We ran DFT (r2SCAN) on monoclinic ordered Ba0.5Sr0.5O2 (100) (C2/m) and found that its surface energy σ is 0.33 J/m².
We ran DFT (r2SCAN) on tetragonal ZnGeN2 (I-42d) and found that its high-frequency dielectric constant ε∞ (r2SCAN) is 5.66.